Calculations on gaseous AsS (name: arsenic monosulfide) with binary-encounter-Bethe (BEB) theory on Hartree-Fock orbitals with an ωB97M-V threshold (remark: not checked against measurements) yield an electron collisional ionisation rate coefficient in a Maxwellian plasma with kT_e = 2 eV of 5e-16 m³/s, an electron collisional ionisation rate coefficient in a Maxwellian plasma with kT_e = 3 eV of 3.1e-15 m³/s, an electron collisional ionisation rate coefficient in a Maxwellian plasma with kT_e = 5 eV of 1.6e-14 m³/s and an electron collisional ionisation rate coefficient in a Maxwellian plasma with kT_e = 10 eV of 6.9e-14 m³/s. With r²SCAN+rVV10, we obtain for polar orthorhombic (Pca21) Hf0.5Zr0.5O2 with Y on 6.25% of the cation sites, Ti on 3.12% of the cation sites and compensating vacancies on 1.56% of the O sites (stress-free, one quasi-random Zr15Hf14Y2TiO63 cell) an orientationally averaged static dielectric constant, clamped cell of 24.3, a κ along the long axis a (static, fixed strain) of 20.5, a static dielectric tensor component ε_22 at constant strain of 24.9 and a static k value along the polar c axis at fixed strain of 27.4.